Formula & Space group & Method & TiRu2Si–TiOs2Si mixing energy (Fm-3m endmembers as reference) [meV atom⁻¹] \\
\hline
cubic Ti2Os3RuSi2 & Pn-3m, cubic & r2SCAN meta-GGA & 0.187 \\